1. Langmuir–Hinshelwood step MoO2Cl2* + SiH3* → MoO2Cl* + SiH3Cl* on Mo(111): harmonic transition-state theory on optB88-vdW//rev-vdW-DF2 (remark: the same calculation in rev-vdW-DF2 missed its lab check on barriers; only an estimate, as no saddle converged) log₁₀(k_1/s⁻¹), forward step, per site with θ = 1 for each adsorbed reactant, T = 200 °C -12.4, log₁₀(k_1/s⁻¹), forward step, per site with θ = 1 for each adsorbed reactant, T = 300 °C -7.6, log₁₀(k_1/s⁻¹), forward step, per site with θ = 1 for each adsorbed reactant, T = 400 °C -4.3, log10 of the site-normalized backward rate constant in s⁻¹ at unit coverages, 300 °C 2.0
2. dissociation of adsorbed SiOH into adsorbed OH and Si on Ru(0001): harmonic transition-state theory on r²SCAN+rVV10//rev-vdW-DF2 (remark: the same calculation in rev-vdW-DF2 missed its lab check on barriers) lg(k_fwd/s⁻¹) at 200 °C -4.0, lg(k_fwd/s⁻¹) at 300 °C -1.3, lg(k_fwd/s⁻¹) at 400 °C 0.6, log10 of the site-normalized backward rate constant in s⁻¹ at unit coverages, 300 °C 6.7